Calculated properties

Within r2SCAN, of the electrons alone, at long wavelengths, AgI (P3m1) is found to have a refr. index of 2.301 and an optical birefringence of 0.021. When AgI (iodyrite, P63mc) is measured, the size of the birefringence is 0.01 (single crystal, at 589 nm). When AgI (phase not stated) is measured, the refractive index is 2.22.
Within r2SCAN, of the electrons alone, at long wavelengths, half-Heusler ScPtSb is found to have a refr. index of 4.000 and an optical birefringence of 0.000.
Within r2SCAN, of the electrons alone, at long wavelengths, Ba(N3)2 (R-3m) is found to have a refr. index of 1.661 and an optical birefringence of 0.513.
Within r2SCAN, of the electrons alone, at long wavelengths, CsLuO2 (R3m) is found to have a refr. index of 1.982 and an optical birefringence of 0.034.
Ba₂CaWO₆ (No. 87) was studied in r2SCAN, of the electrons alone, at long wavelengths, where its refr. index equals 2.043 and its optical birefringence equals 0.009.
Pa₄N₆S (No. 166) was studied in r2SCAN, of the electrons alone, at long wavelengths, where its refr. index equals 3.213 and its optical birefringence equals 0.106.
Bi₂AlReO₈ (No. 6) was studied in r2SCAN, of the electrons alone, at long wavelengths, where its refr. index equals 1.885 and its optical birefringence equals 0.120.
NaPb₂SbTe₄ (No. 12) was studied in r2SCAN, of the electrons alone, at long wavelengths, where its refr. index equals 4.546 and its optical birefringence equals 1.065.
Within r2SCAN, of the electrons alone, at long wavelengths, cubic Cs₂ZrI₆ is found to have a refr. index of 1.981 and an optical birefringence of 0.000.
Within r2SCAN, of the electrons alone, at long wavelengths, WMo₂Te₂O₁₅ (No. 9) is found to have a refr. index of 2.318 and an optical birefringence of 0.205.
NaNbBr₃Cl₅ (No. 1) was studied in r2SCAN, of the electrons alone, at long wavelengths, where its refr. index equals 2.006 and its optical birefringence equals 0.460.
KIrS₂ (No. 166) was studied in r2SCAN, of the electrons alone, at long wavelengths, where its refr. index equals 2.800 and its optical birefringence equals 0.941.